Simulation summary

A (101) slab of tetragonal FeO (P4_2/mmc, #131) (9.9-Å-thick slab) was studied in DFT-PBEsol (remark: not the ground state), where its density of states at the Fermi level equals 0.667 states/eV per atom, its spin polarisation near the Fermi level equals -92.08 % and its largest spin moment on one atom equals 3.243 μB.